| Compound | Space group | System | Theory | Remark | Result |
|---|---|---|---|---|---|
| Fr2HfF6 | P-3m1 | - | DFT-HSE06 | - | calculated Eg^dir 8.877 eV |
| Si2H7NS | Cc | +1.5% biaxial strain in the (001) plane | r2SCAN+rVV10 | - | strain-induced change in total energy 0.665 meV atom⁻¹; mean in-plane normal stress in the tension-positive convention 0.488 GPa |
| CaTi2O5 | P-1 | - | r2SCAN0 | - | onset of the high-absorption region (α ≥ 10/μm) 5.821 eV; R(589 nm) 11.63 %; refractive index at 589 nm 2.035; 589 nm extinction coefficient 0.000; refractive index at 193 nm 2.898; 193 nm extinction coefficient 1.086 |
| Ag2MgSiO4 | I-4 | - | DFT-HSE06 | doubtful | directional harmonic mean hole mass ⟨1/mh*⟩⁻¹ 2.155 m_e |